Calculated properties

[HSE06 on r2SCAN geometries] amorphous 1:3:6 indium-gallium-zinc oxide, Zn atom (neighbours O at 1.93, 1.95 and 2.09 Å; nearest metal Ga at 2.68 Å; 4.52 Å from the defect) at an O vacancy holding one H (charge 0; as H on metal; the missing O was bonded to 1 Ga and 3 Zn; nearest metals Ga at 1.8 Å, Zn at 2.0 Å, Zn at 2.0 Å, Zn at 2.6 Å and In at 3.3 Å) (remark: a learned potential made the glass; this form is never the stable one in HSE06): net s spin on the atom (in its PAW sphere) = 0.014 electrons, net p spin on the atom (in its PAW sphere) = 0.032 electrons, net d spin on the atom (in its PAW sphere) = 0.030 electrons
[HSE06 (partly with r2SCAN force constants) + T-matrix and Boltzmann transport] wurtzite gallium(III) nitride [P6_3mc, No. 186], O at an interstitial site, defect charge q = 0, orientation-averaged (remark: the same calculation in r2SCAN missed its lab check): threshold defect concentration (lowering the lattice thermal conductivity at 300 K by 10%) = 3.1e+18 cm⁻³, threshold defect concentration (lowering the lattice thermal conductivity at 300 K by 50%) = 5.5e+19 cm⁻³
[r2SCAN meta-GGA] a-InZnO (In:Zn = 1:2), interstitial H (charge 0; as H on metal; nearest metals Zn at 1.7 Å, Zn at 1.8 Å, Zn at 2.5 Å, Zn at 3.1 Å and In at 3.3 Å) (remark: not checked against measurements; a learned potential made the glass; the structure isn't a minimum in HSE06; this form is never the stable one in HSE06): standard deviation of the whole ESR pattern from In, Ga and H hyperfine splittings = 10.3 mT, standard deviation of the whole ESR pattern from In, Ga and H hyperfine splittings (without the nucleus that adds most) = 8.7 mT, participation ratio of the spin (as a share of a cell of about 160 atoms) = 0.102
[r2SCAN meta-GGA] 4H-SiC [P63mc], interstitial C next to interstitial H, 4H polytype, charge 0, Cs symmetry, local vibrational mode: the 3rd highest of 7, shared by the defect's C and H: harmonic wavenumber = 1404 cm-1, harmonic wavenumber (¹³C in place of ¹²C at the defect's C) = 1381 cm-1, harmonic wavenumber (¹³C in place of ¹²C at a C 1.40 Å from the defect's C) = 1379 cm-1
[DFT (PBEsol)] Zr at the Σ7 (21-30)[0001] symmetric tilt grain boundary in hcp Ru, one solute atom per 0.61 nm² (remark: only its sign in r2SCAN was checked against measurements; the host has moments that may be an artifact): Rice-Wang change in the work of separation per solute atom (negative if embrittling) (solute at its most stable site on either fracture surface) = -0.04 eV
[LAK on r2SCAN geometries] a-GaZnO (Ga:Zn = 1:5), Zn atom (bonded to 4 O; 3.89 Å from the defect) (the lower in coupling of 2 such) at interstitial H (charge +1; as a hydroxyl; nearest metals Zn at 2.6 Å, Zn at 2.7 Å, Zn at 2.8 Å, Zn at 3.0 Å and Zn at 3.0 Å) (remark: such values missed their lab check; a learned potential made the glass; includes a lasting rearrangement of the glass): quadrupole coupling C_Q of ⁶⁷Zn = 13.4 MHz
[RPBE//r2SCAN+rVV10] bare Cu(111), reaction Ru(chd)(CO)3 → RuC8H7O2* + H* + CO* (in which further bonds part too; Ru(chd)(CO)3 = tricarbonyl(1,3-cyclohexadiene)ruthenium), 0.88 nm² cell (remark: r2SCAN+rVV10 missed its lab check on barriers): transition-state energy (relative to the separated reactants) = 2.90 eV
[LAK on r2SCAN geometries] a-InZnO (In:Zn = 1:3), O atom (neighbours Zn at 2.02 Å (which has 4 O), Zn at 2.04 Å (4 O), In at 2.13 Å (5 O), In at 2.57 Å (6 O), In at 2.62 Å (5 O); 1.77 Å from the defect) at an O vacancy (charge +2; the missing O was bonded to 3 In and 1 Zn; nearest metals In at 2.0 Å, In at 2.2 Å, In at 2.6 Å, Zn at 2.8 Å and Zn at 2.9 Å) (remark: such values missed their lab check; a learned potential made the glass; includes a lasting rearrangement of the glass): quadrupole coupling C_Q of ¹⁷O = -3.53 MHz, field-gradient asymmetry η = 0.60